## Fm-3m NaCl(110) on P42/mnm SnO2(110)
r2SCAN+rVV10 results
work of separation W_sep: 0.737 J m⁻²
shortest distance across the interface: 2.39 Å
interface dipole Δ: -1.25 eV